compound & symmetry & case & method & remark & result \\
\hline
Sn$_{3}$O$_{4}$F$_{4}$ & P2$_{1}$/c, #14 & H interstitial defect (H$_\text{i}$) & a hydrogen-like model (on r2SCAN+rVV10's band mass) & a hydrogen-like estimate & E$_{C}$ − E$_{D}$ of interstitial hydrogen (DD-RSH-CAM) 0.07 eV; deepest defect level from the nearest band edge (DD-RSH-CAM) 0.07 eV \\
Al$_{2}$Ge$_{5}$O$_{13}$ & C2/c, #15 & H interstitial defect (H$_\text{i}$) & a hydrogen-like model (on r2SCAN+rVV10's band mass) & a hydrogen-like estimate & E$_{C}$ − E$_{D}$ of interstitial hydrogen (DD-RSH-CAM) 0.03 eV; deepest defect level from the nearest band edge (DD-RSH-CAM) 0.03 eV \\
orthorhombic As$_{2}$O$_{5}$ & - & H interstitial defect (H$_\text{i}$) & the study of a defect in DD-RSH-CAM (with r2SCAN+rVV10's lattice and size correction) & - & E$_{C}$ − E$_{D}$ of interstitial hydrogen (DD-RSH-CAM) 0.66 eV; DD-RSH-CAM acceptor transition level of the defect relative to the valence band maximum 5.52 eV; deepest defect level from the nearest band edge (DD-RSH-CAM) 0.66 eV; H⁺ interstitial formation energy for E$_{F}$ at the top of the valence band (DD-RSH-CAM, chemical potential set by H$_{2}$ gas) -3.81 eV \\